DFT results

interstitial oxygen beneath the stepped Rh(211) surface, the most weakly bound atom of an adsorbed layer of 9.9 O atoms/nm² (7 per cell), with the others left on the surface, most stable site up to 2.15 Å deep
functional: rev-vdW-DF2
remark: metastable, as a structure with another adatom moved lies lower
lowest of the three O normal-mode frequencies in a rigid host: 412 1/cm
O local vibrational mode (LVM) frequency, middle of three, host frozen: 460 1/cm
O vibrational frequency (highest of three modes, frozen lattice): 621 1/cm

interstitial O in the subsurface of Si-terminated ZrSi2(021), axes c < a < b, the most weakly bound atom of an adsorbed layer of 9.8 O atoms/nm² (6 per cell), with the others left on the surface, most stable site up to 2.58 Å deep
functional: rev-vdW-DF2
remark: metastable, as a structure with a displaced host atom lies lower
lowest of the three O normal-mode frequencies in a rigid host: 229 1/cm
O local vibrational mode (LVM) frequency, middle of three, host frozen: 430 1/cm
O vibrational frequency (highest of three modes, frozen lattice): 478 1/cm

one additional O atom incorporated in an amorphous Ti47N33O20 matrix, in one cell, at the most stable site, with nearby atoms Ti 1.88, Ti 1.92, Ti 2.02, Ti 2.09 Å away
functional: r2SCAN
remark: a learned potential made the glass
lowest of the three normal-mode frequencies of oxygen in a rigid host: 396 1/cm
vibrational wavenumber of O in the frozen host (intermediate of three modes): 497 1/cm
O vibrational frequency (frozen host, highest of three modes): 663 1/cm

atomic O on the Si-terminated MnP-type RhSi(011) surface, axes b < a < c, the most weakly bound atom of an adsorbed layer of 10.1 O atoms/nm² (8 per cell), with the others left on the surface, most stable site
functional: rev-vdW-DF2
remark: the layer reconstructs the surface, and other reconstructions may be lower; metastable, as a structure with a displaced host atom lies over 1 eV lower
lowest of the three O normal-mode frequencies in a rigid host: 266 1/cm
O local vibrational mode (LVM) frequency, middle of three, host frozen: 392 1/cm
O vibrational frequency (highest of three modes, frozen lattice): 747 1/cm

transition state for O diffusion into Pd(111), the most weakly bound atom of an adsorbed layer of 5.0 O atoms/nm² (3 per cell), with the others left on the surface, between its most stable site on the surface and that up to 2.15 Å deep
functional: rev-vdW-DF2
frozen-host vibration frequency of the oxygen atom for the softer of its two modes transverse to the path: 577 1/cm
higher of the two O vibrational frequencies perpendicular to the path (host atoms fixed): 691 1/cm

one additional O atom incorporated in an amorphous Cu50Zr50 matrix, in one cell, at the highest saddle of the easiest endless path, with nearby atoms Zr 2.04, Zr 2.05, Zr 2.06, Cu 2.07 Å away
functional: r2SCAN
remark: a learned potential made the glass; no mode is imaginary here, as the unstable one also moves the host
lowest of the three normal-mode frequencies of oxygen in a rigid host: 177 1/cm
vibrational wavenumber of O in the frozen host (intermediate of three modes): 462 1/cm
O vibrational frequency (frozen host, highest of three modes): 504 1/cm

one additional O atom incorporated in an amorphous Mo36Si18N46 matrix, in one cell, at the highest saddle of the easiest endless path, with nearby atoms Mo 1.91, Mo 1.98, Mo 2.03, Mo 2.04 Å away
functional: r2SCAN
remark: a learned potential made the glass; no mode is imaginary here, as the unstable one also moves the host
lowest of the three normal-mode frequencies of oxygen in a rigid host: 360 1/cm
vibrational wavenumber of O in the frozen host (intermediate of three modes): 644 1/cm
O vibrational frequency (frozen host, highest of three modes): 794 1/cm

oxygen atom adsorbed on the (111) surface of platinum, the most weakly bound atom of an adsorbed layer of 4.2 O atoms/nm² (2 per cell), with the others left on the surface, most stable site
functional: rev-vdW-DF2
lowest of the three O normal-mode frequencies in a rigid host: 376 1/cm
O local vibrational mode (LVM) frequency, middle of three, host frozen: 390 1/cm
O vibrational frequency (highest of three modes, frozen lattice): 438 1/cm